Calculated properties

DFT-PBEsol run on zirconium disilicide (ZrSi2) (C2/c), substitutional Bi on the Si site (Bi_Si) (next to 4 Si and 4 Zr), site fraction 1/20 finished: density of states within about 0.4 eV of the Fermi level = 0.328 states/eV per atom
DFT (r2SCAN) run on LiNbO3-type zinc metatitanate (R3c), substitutional Mo on the Zn site (Mo_Zn), site fraction 1/8 finished: lattice constant a = 5.103 Å, lattice constant c = 13.74 Å, mean distance from the doped site to its 6 nearest neighbours = 2.104 Å, change in volume per atom = 0.726 %
DFT-PBEsol run on MoGaO4 (I41md) finished: formation energy = -1.93 eV/atom
DFT (LDA) run on In3Al3PSb5 (P3m1), neutral In-on-Sb antisite (In_Sb) (site 2 of 5), relative to the pure elements, supercell of 36 atoms (remark: doubtful: it includes the strain energy of another functional's geometry) finished: formation energy = 1.75 eV